Computed values

- amorphous multicomponent oxide with In, Ga and Zn cations in a mole ratio of 2:1:3, O atom (bonded to 2 In and 1 Zn; 3.58 Å from the defect) at an O vacancy (charge 0; the missing O was bonded to 2 In and 1 Zn; nearest metals In at 1.7 Å, In at 2.2 Å, Zn at 2.4 Å, In at 3.0 Å and In at 3.1 Å): r2SCAN (remark: such values missed their lab check; a learned potential made the glass) ¹⁷O quadrupolar coupling constant C_Q 4.42 MHz, asymmetry parameter η of the electric field gradient tensor 0.63
- amorphous indium-gallium oxide (2:1 In:Ga), O atom (bonded to 1 In and 2 Ga; 3.75 Å from the defect) at an O vacancy (charge 0; the missing O was bonded to 2 In and 1 Ga; nearest metals Ga at 1.6 Å, In at 1.9 Å, In at 2.6 Å, Ga at 3.1 Å and In at 3.6 Å): LAK on r2SCAN geometries (remark: such values missed their lab check; a learned potential made the glass; the sign means little, as η is near 1) ¹⁷O quadrupolar coupling constant C_Q -4.17 MHz
- amorphous indium-zinc oxide (1:2 In:Zn), O atom (bonded to 1 In and 3 Zn; 2.95 Å from the defect) at an O vacancy holding one H (charge +1; as H on metal; the missing O was bonded to 2 In and 1 Zn; nearest metals Zn at 1.8 Å, In at 2.0 Å, In at 2.3 Å, In at 3.2 Å and Zn at 3.5 Å): LAK on r2SCAN geometries (remark: such values missed their lab check; a learned potential made the glass) ¹⁷O quadrupolar coupling constant C_Q 2.61 MHz
- amorphous multicomponent oxide with In, Ga and Zn cations in a mole ratio of 3:2:1, O atom (bonded to 2 In, 1 Ga and 1 Zn; 3.52 Å from the defect) at interstitial H (charge +1; as a hydroxyl; nearest metals In at 2.5 Å, Zn at 2.5 Å, Zn at 2.8 Å, In at 2.9 Å and In at 3.0 Å): r2SCAN (remark: such values missed their lab check; a learned potential made the glass) ¹⁷O quadrupolar coupling constant C_Q 1.57 MHz, asymmetry parameter η of the electric field gradient tensor 0.74